Within r2SCAN+D3(BJ), Lu5Se4S in I4/mmm is found to have an electronic density of states near the Fermi level (within about 0.2 eV) of 0.365 states/eV per atom.
Within SCAN, GaMnRh2 in P4/mmm is found to have an electronic density of states near the Fermi level (within about 0.2 eV) of 0.490 states/eV per atom, a spin polarization ratio near the Fermi energy of 50.98 % and a max. atomic spin moment ms of 3.705 μ_B.
Within vdW-DF2, Sc5PdAl4 in P4/mmm (on the lattice of Sc5PdGa4) (remark: doubtful) is found to have an electronic density of states near the Fermi level (within about 0.2 eV) of 0.479 states/eV per atom.
PdAg2O2 in Immm, no. 71 was studied in GGA-PBEsol, where its electronic density of states near the Fermi level (within about 0.2 eV) equals 0.172 states/eV per atom.
Pt2PdSb2 in R-3m, no. 166 (+2% uniaxial strain along [11-20]) was studied in revTPSS, where its electronic density of states near the Fermi level (within about 0.2 eV) equals 0.367 states/eV per atom.
Within HSE, FeLaSi2 in Cmcm, no. 63 is found to have an electronic density of states near the Fermi level (within about 0.2 eV) of 0.345 states/eV per atom.
Within r2SCAN+SOC, Zn2MoTi2Zr in Cmmm, no. 65 (-1.5% uniaxial strain along [001]) is found to have an electronic density of states near the Fermi level (within about 0.2 eV) of 0.848 states/eV per atom, a strain energy of 1.151 meV per atom and a σ (uniaxial, tension positive) of -1.531 GPa.
NiCuRb2Cl6 in P-3m1, no. 164 was studied in r2SCAN+SOC, where its electronic density of states near the Fermi level (within about 0.2 eV) equals 0.472 states/eV per atom, its max. atomic spin moment ms equals 1.578 μ_B and its largest orbital moment magnitude on any atom equals 0.082 μ_B.
GeSiC in Ima2 (at 3 GPa) was studied in HSE, where its electronic density of states near the Fermi level (within about 0.2 eV) equals 0.301 states/eV per atom.
Within r²SCAN, Ga3Cu2Ti3 in P-62m, no. 189 is found to have an electronic density of states near the Fermi level (within about 0.2 eV) of 0.694 states/eV per atom.
Within WC, BiInBa6Sb in P-6, no. 174 is found to have an electronic density of states near the Fermi level (within about 0.2 eV) of 0.986 states/eV per atom.
Within HSE, BiMnLi in P4/nmm, no. 129 (remark: not the ground state) is found to have an electronic density of states near the Fermi level (within about 0.2 eV) of 0.084 states/eV per atom, a spin polarization ratio near the Fermi energy of -19.03 % and a max. atomic spin moment ms of 4.619 μ_B.
Au2AsSe in R-3m, no. 166 was studied in r2SCAN+SOC, where its electronic density of states near the Fermi level (within about 0.2 eV) equals 0.428 states/eV per atom and its average vF equals 8.255 10⁵ m/s.
HfTiPd2Ge4 in P4mm (on the lattice of HfTiNi2Ge4) was studied in GGA-PBEsol, where its electronic density of states near the Fermi level (within about 0.2 eV) equals 0.492 states/eV per atom, its G_VRH equals 86.94 GPa, its Hill Young's modulus EH equals 226.4 GPa, its elastic constant C11 equals 277.1 GPa, its elastic constant C12 equals 178.5 GPa and its elastic constant C13 equals 133.7 GPa.
InScLa2N in P4/mmm, no. 123 was studied in GGA-PBEsol, where its electronic density of states near the Fermi level (within about 0.2 eV) equals 0.700 states/eV per atom, its G_VRH equals 46.08 GPa, its Hill Young's modulus EH equals 116.2 GPa, its elastic constant C11 equals 160.0 GPa, its elastic constant C12 equals 20.76 GPa and its elastic constant C13 equals 57.25 GPa.
Within HSE, CaAuBi in P63mc is found to have an electronic density of states near the Fermi level (within about 0.2 eV) of 0.039 states/eV per atom.
Within rMS-RPBEl, Mg3Ti5 in Cmmm, no. 65 is found to have an electronic density of states near the Fermi level (within about 0.2 eV) of 1.469 states/eV per atom.
Within GGA-PBEsol, Ru3Ag3Co2 in Amm2, no. 38 is found to have an electronic density of states near the Fermi level (within about 0.2 eV) of 1.168 states/eV per atom, a spin polarization ratio near the Fermi energy of 0.59 % and a max. atomic spin moment ms of 0.964 μ_B.
CdTi4C2As in P-6m2, no. 187 was studied in r2SCAN+rVV10, where its electronic density of states near the Fermi level (within about 0.2 eV) equals 0.636 states/eV per atom.
Within optB88-vdW, GaPd6Te in P4/mmm is found to have an electronic density of states near the Fermi level (within about 0.2 eV) of 0.649 states/eV per atom.
Cu2BaP2 in I4/mmm, no. 139 was studied in v2-sregTM, where its electronic density of states near the Fermi level (within about 0.2 eV) equals 0.508 states/eV per atom.
Within AM05+SOC, D022 VPt3 in I4/mmm is found to have an electronic density of states near the Fermi level (within about 0.2 eV) of 0.970 states/eV per atom, a max. atomic spin moment ms of 0.492 μ_B and a largest orbital moment magnitude on any atom of 0.048 μ_B. As measured, VPt3 (phase not stated) has an ordered moment of 1 μB (for V, 1.7 K, atomically ordered).
Sn2Pd5 in P4/mmm, no. 123 was studied in HSE, where its electronic density of states near the Fermi level (within about 0.2 eV) equals 0.186 states/eV per atom, its G_VRH equals 54.59 GPa, its Hill Young's modulus EH equals 145.8 GPa, its elastic constant C11 equals 192.8 GPa, its elastic constant C12 equals 122.3 GPa and its elastic constant C13 equals 126.5 GPa.
InCr2MoB4 in Pmmm, no. 47 was studied in vdW-DF2, where its electronic density of states near the Fermi level (within about 0.2 eV) equals 0.534 states/eV per atom.
Within r2SCAN+SOC, Zn6Cu2Mg in C2/m, no. 12 (on the lattice of MgAu2Zn6) is found to have an electronic density of states near the Fermi level (within about 0.2 eV) of 0.292 states/eV per atom.
Within OFR2, Cu7Ag in Fm-3m, no. 225 is found to have an electronic density of states near the Fermi level (within about 0.2 eV) of 0.314 states/eV per atom.
Within r²SCAN, Ba2C2Cl in C2/c, no. 15 is found to have an electronic density of states near the Fermi level (within about 0.2 eV) of 0.380 states/eV per atom.
Ti3HfC3Si in R3m, no. 160 (+1% uniaxial strain along [0001]) was studied in r²SCAN, where its electronic density of states near the Fermi level (within about 0.2 eV) equals 0.287 states/eV per atom, its strain energy equals 1.242 meV per atom and its σ (uniaxial, tension positive) equals 3.143 GPa.
Within GGA-PBEsol, Hf4Co2Cu in R-3m is found to have an electronic density of states near the Fermi level (within about 0.2 eV) of 1.018 states/eV per atom.
Within HSE, Co2HfP2 in I4/mmm, no. 139 is found to have an electronic density of states near the Fermi level (within about 0.2 eV) of 0.220 states/eV per atom, a spin polarization ratio near the Fermi energy of -17.54 % and a max. atomic spin moment ms of 0.835 μ_B.
NiTa3 in Cmmm, no. 65 (at 8 GPa) was studied in r²SCAN, where its electronic density of states near the Fermi level (within about 0.2 eV) equals 0.923 states/eV per atom and its average vF equals 3.949 10⁵ m/s.
Within rMS-RPBEl, Nb9Ta in P4/mmm, no. 123 (remark: doubtful: the k-mesh, or the interpolation on it, may be too coarse) is found to have an electronic density of states near the Fermi level (within about 0.2 eV) of 1.583 states/eV per atom.